Relaxed structures from a DFT study of the gas-phase ligand exchange MoHCl3 + AlH3 → MoH2Cl2 + AlH2Cl

They can include metastable forms and fragments. Learned potentials proposed many of the starting structures.

An intermediate (1 Al, 3 Cl, 4 H and 1 Mo atoms, triplet), relaxed in ωB97X-D3(BJ):
9
pbc="F F F"
Mo -0.883 -0.514 0.667
Cl -2.7 0.207 -0.411
Cl -1.301 -2.145 2.176
Cl 1.146 -1.504 -0.12
H -0.491 0.578 1.835
Al 1.195 0.583 -1.048
H -0.143 0.967 -0.072
H 0.747 0.452 -2.552
H 2.429 1.375 -0.475

The reactants' complex (1 Al, 3 Cl, 4 H and 1 Mo atoms, triplet), relaxed in ωB97X-D3(BJ):
9
pbc="F F F"
Mo -0.717 -0.177 -0.845
Cl -1.562 1.258 -2.38
Cl -2.51 -0.805 0.336
Cl 0.517 -1.593 -2.06
H 0.179 1.137 -0.145
Al 1.015 0.247 1.196
H 0.152 -1.05 0.541
H 2.542 0.208 0.816
H 0.384 0.774 2.539
